Simulation summary

With Stillinger-Weber (force field), we obtain for Cd₁₂Se₉Te₂S (#8) a B0 of 52 GPa.
Calculations on Ti₄PdPtNi₂Si₄ (#6) with MACE-MPA-0 (machine-learned potential) yield a B0 of 167 GPa.
Calculations on SnSi₂Ge₃ (#44) with DFT (PBE) yield a B0 of 64 GPa.
Calculations on FeWCoNi (Cmme) with EAM (force field) (remark: doubtful: it relaxed to a cell whose proportions differ from the given one's by over 8%) yield a B0 of 186 GPa.